First-principles data

| Formula | Case | Method | Remark | ΔEB(F 1s) relative to F_O (q = +1) [eV] |
|---|---|---|---|---|
| monoclinic hafnium oxide | F(O)-Sr(Hf) pair, charge -1, on the O site with 3 Hf at 2.04 to 2.14 Å, atom: F with 2 Hf at 2.07 to 2.20 Å, 1 Sr at 2.30 Å and 3 O at 2.43 to 2.67 Å, part of the defect | PBEsol ΔSCF on r²SCAN geometries | such values missed their lab check, which had only other elements | -0.69 |